First-principles data

r²SCAN0 run on Li2HgSiSe4 in #121 finished: calculated band gap = 3.1 eV
vdW-DF run on TaMoWReSe8 in #25 finished: calculated band gap = 0.0 eV
HSE06@PBE run on CsLaS2 in #166, +1.6% isotropic strain within the (11-20) plane finished: calculated band gap = 3.3 eV
HSE06 run on PdAuSn2 in #164, at p = 2 GPa finished: calculated band gap = 0.0 eV